Simulation summary

Cl diffusion along the coincidence interface of Cu(111) with two sheets of 2H-MoS2, matched at 19:12 surface cells, rotated by 6.6°, MoS2 strained by -0.2% and -0.2% / rev-vdW-DF2 (remark: the same calculation in r2SCAN missed its lab check; an idealized interface) / energy of the substitutional Cl above the most stable state of Cl there 0.04 eV / energy of the pair of substitutional Cl and a vacancy on Cu sites above the most stable state of Cl there 0.00 eV